crystal & system & method & remark & result \\
\hline
transition state for hydrolytic cleavage of the Sc-N bond of the ScCl₂(H₂O)-NHSc(OH)₂(H₂O) cluster of ScN under acid attack by H₃O⁺ in water & 3 further explicit waters, etchant at 1 mol/L, hydrolysis; at this point: Sc-N breaks and 2 H transfers & B3LYP-D4/C-PCM & - & Sc(central)–N(leaving) bond length 2.995 Å; magnitude of the imaginary vibrational frequency 151 cm^-1 \\
(101)-oriented alpha-cristobalite SiO₂ with 4.9 Q3 Si-OH surface sites per nm² & band of the bend of OH bonded to Hf and Si (one mode per cell) at the reacting site after the step O-SiMe3* + HfCl4 → O-HfCl3* + SiMe3Cl (earlier: SiMe3(NMe2) binds at O-H and loses NMe2 as HNMe2), 1.6 nm² cell & DFT-PBEsol & such values missed their lab check in r2SCAN+rVV10; the product may have lower forms & vibrational frequency in the harmonic approximation 1149 cm^-1 \\
reaction Ti(CH3CH(CH3)O)4(g) + NH3(g) → TiN(s) + 3 CH3C(CH3)O(g) + CH3CH2CH3(g) + 3/2 H2(g) + H2O(g) & - & RPBE//rev-vdW-DF2 & this method missed its lab check, putting depositions too far uphill & ΔE_elec of reaction 2.15 eV; reaction free energy at 200 °C with each gas at 1 bar -1.75 eV; reaction free energy at 300 °C with each gas at 1 bar -2.43 eV; reaction free energy at 400 °C with each gas at 1 bar -3.11 eV \\
Cl:Si₀.₅Ge₀.₅(100)-2×1 with one terminal Cl on each of the two atoms of every dimer & one impact of a neutral 25 eV Ne atom, incident along the normal, aimed at a point 0.1 Å from the highest Si atom, on a line that passes 0.64 Å from Cl 1.9 Å above the top and 0.10 Å from Si at the top, slab at 0 K, depths below the host's highest atom, negative above it & r2SCAN molecular dynamics & one trajectory, not a mean & E_kin,slab(t = 0.8 fs) 0.00 eV; E_kin,slab(t = 5 fs) 0.00 eV; E_kin,slab(t = 9.3 fs) 0.02 eV; E_kin,slab(t = 14 fs) 1.21 eV; E_kin,slab(t = 16.5 fs) 4.33 eV; E_kin,slab(t = 22.2 fs) 12.59 eV \\